crystal & case & functional & remark & result \\
\hline
low-density a-InGaZnO4 (ρ = 5.24 g/cm³) & O atom (neighbours Ga at 1.82 Å (which has 4 O), Zn at 1.99 Å (3 O), In at 2.11 Å (5 O); 3.1 Å from the defect) at an O vacancy with one H 2.5 Å away (charge 0; as H on metal; the missing O was bonded to 1 Ga and 2 Zn; the metals nearest to the vacant site are Ga at 1.7 Å, Zn at 1.8 Å, Zn at 2.2 Å, Ga at 3.5 Å and Zn at 3.6 Å) & r2SCAN & a learned potential made the glass; this form is never the stable one in HSE06 & net s spin on the atom (in its PAW sphere) 0.005 electrons; net p spin on the atom (in its PAW sphere) 0.046 electrons \\
amorphous Ga-Zn-O with Ga:Zn = 1:5 & Zn atom (neighbours O at 1.95, 2.01, 2.03 and 2.15 Å; nearest metal Zn at 2.73 Å; 5.11 Å from the defect) at an O vacancy holding one H (charge 0; as H on metal; the missing O was bonded to 2 Ga and 1 Zn; nearest metals Ga at 1.7 Å, Zn at 2.0 Å, Ga at 2.9 Å, Zn at 3.0 Å and Zn at 3.3 Å) & HSE06 on r²SCAN geometries & a learned potential made the glass; it may ionize in a larger cell; this form is never the stable one in HSE06 & net s spin on the atom (in its PAW sphere) 0.003 electrons; net p spin on the atom (in its PAW sphere) 0.002 electrons; net d spin on the atom (in its PAW sphere) 0.000 electrons \\
amorphous In-Ga-Zn oxide (In:Ga:Zn = 1:1:2) & O atom (neighbours Zn at 1.90 Å (which has 2 O), Ga at 1.97 Å (5 O), Zn at 2.07 Å (3 O), Zn at 2.16 Å (5 O); 2.45 Å from the defect) at an O vacancy with one H 3.4 Å away (charge 0; as H on metal; the missing O was bonded to 1 Ga and 3 Zn; the metals nearest to the vacant site are Zn at 1.8 Å, Ga at 1.8 Å, Zn at 2.9 Å, Zn at 3.4 Å and Zn at 3.4 Å) & HSE06 on r²SCAN geometries & a learned potential made the glass; this form is never the stable one in HSE06 & net s spin on the atom (in its PAW sphere) 0.004 electrons; net p spin on the atom (in its PAW sphere) 0.043 electrons \\
amorphous Ga-Zn oxide (Ga:Zn = 2:1) & O atom (neighbours Ga at 1.90 Å (which has 4 O), Ga at 1.91 Å (5 O), Ga at 1.94 Å (3 O); 3.02 Å from the defect) at an O vacancy holding one H (charge 0; as H on metal; the missing O was bonded to 2 Ga and 2 Zn; nearest metals Zn at 1.9 Å, Ga at 2.0 Å, Zn at 2.4 Å, Ga at 2.4 Å and Zn at 3.4 Å) & HSE06 on r²SCAN geometries & a learned potential made the glass; it may ionize in a larger cell; this form is never the stable one in HSE06 & net s spin on the atom (in its PAW sphere) 0.012 electrons; net p spin on the atom (in its PAW sphere) 0.040 electrons \\
amorphous 10:1:1 indium-gallium-zinc oxide & Ga atom (neighbours O at 1.85, 1.89 and 1.92 Å; H at 1.56 Å; nearest metal In at 3.05 Å; 1.56 Å from the defect) at an O vacancy holding one H (charge 0; as H on metal; the missing O was bonded to 2 In and 1 Ga; nearest metals In at 2.1 Å, Ga at 2.2 Å, In at 2.4 Å, Zn at 3.8 Å and In at 3.9 Å) & r2SCAN & a learned potential made the glass; it may ionize in a larger cell; this form is never the stable one in HSE06 & net s spin on the atom (in its PAW sphere) 0.005 electrons; net p spin on the atom (in its PAW sphere) 0.007 electrons; net d spin on the atom (in its PAW sphere) 0.003 electrons \\